With PW91, we obtain for a hcp aluminium(10-10) slab (film thickness 9.8 Å) (remark: doubtful: it includes the strain energy of another functional's geometry) a surface energy of 0.80 J/m². Experimentally, Al (Fm-3m) has a mean surface energy of 0.98 J/m² (crystal-vapor).

Calculations on a rock-salt calcium monoselenide(001) slab [Fm-3m, No. 225] (film thickness 8.8 Å) with PBE+D3 yield a surface energy of 0.58 J/m².

Calculations on the (110) surface of RuNiAl2 [P4/mmm] (6.3 Å film) with r2SCAN yield a surface energy of 2.13 J/m².

Calculations on the (010) surface plane of hafnium titanium nitride (HfTiN2) [Pmmn, No. 59] (film thickness 6.6 Å) with r2SCAN+rVV10 (remark: doubtful: it includes the strain energy of another functional's geometry) yield a surface energy of 1.87 J/m².

Calculations on the (11-20) surface plane of potassium mercury arsenide (KHgAs) [P63/mmc, No. 194] (film thickness 4.5 Å) with r2SCAN yield a surface energy of 0.38 J/m².

Calculations on the (100) surface of WMo [Cmmm] (9.4 Å film) with optB86b-vdW (remark: doubtful: it includes the strain energy of another functional's geometry) yield a surface energy of 4.01 J/m².

Calculations on the (110) surface of PbSn4Se5 [I4/mmm] (12.0 Å film) with SevenNet-l3i5 (machine-learned potential) yield a surface energy of 0.10 J/m².

Calculations on the (111) surface plane of Sc-Al compound Sc3Al [Pm-3m, No. 221] (film thickness 12.6 Å) with LDA (remark: doubtful: it includes the strain energy of another functional's geometry) yield a surface energy of 1.47 J/m².